intermetallic Sr5MgZn2 (space group Fmmm) by DFT (LDA) => density of states within about 0.4 eV of the Fermi level 1.152 states/eV per atom
intermetallic SrZn11 (space group I41/amd), Ga substituting for Zn (site 3 of 3), 1 in 22 by DFT (r2SCAN) => substitution energy 0.1 eV